First-principles data

| formula | system | functional | remark | result |
|---|---|---|---|---|
| As dangling bond (backed by one As, one Ga and one In) with added SH near the interface of Al2O3 on As-terminated In0.5Ga0.5As(001) | depth 0.9 Å in the In0.5Ga0.5As, upper As-terminated (001) face against Al2O3, interface 1 | HISS | one site in one model; a metastable level in HSE06; a lower structure may be missing; the passivant doesn't stay bonded at the defect; the defect moves or rebonds away from this site; the same calculation in HSE06 missed its lab check | trap energy E_T − E_V for the -1/-2 transition, with respect to the In0.5Ga0.5As valence band 0.74 eV |
| In vacancy near the heterointerface of In0.5Ga0.5As grown pseudomorphically on InP(001) | 8.1 Å into the In0.5Ga0.5As from interface 1, site bonded to 4 As | HSE06 | one site in one model; a metastable level; the defect moves or rebonds away from this site; this method missed its lab check | trap energy E_T − E_V for the +3/+2 transition, with respect to the In0.5Ga0.5As valence band 0.27 eV; CTL (+3/+2) depth below the In0.5Ga0.5As CBM 0.25 eV; trap energy E_T − E_V for the +3/+2 transition, with respect to the InP valence band 0.73 eV; CTL (+3/+2) depth below the InP CBM 0.59 eV; trap energy E_T − E_V for the 0/-1 transition, with respect to the In0.5Ga0.5As valence band 0.29 eV; CTL (0/-1) depth below the In0.5Ga0.5As CBM 0.23 eV |